First-principles data

r²SCAN+D3(BJ) gives rhombohedral lithium silver bismuth bromide (Li2AgBiBr6) (space group R3, no. 146) a mean atomic volume of 26.8 Å^3/atom.
HSE predicts that orthorhombic scandium titanium nitride (Sc2TiN2) (space group Immm, no. 71) has a formation energy from the elements of -1.57 eV per atom.
r²SCAN predicts that rhombohedral indium aluminum antimonide (InAlSb2) (space group R3m, no. 160) (ε_[11-20] = +1.6%, uniaxial) (remark: without LO-TO splitting) has a highest phonon wavenumber at q = 0 (without LO–TO splitting) of 318 cm^-1.
r²SCAN predicts that trigonal Al3As2Sb (space group P31m, no. 157) has an orientationally averaged effective hole mass (harmonic average) of 0.288 m0.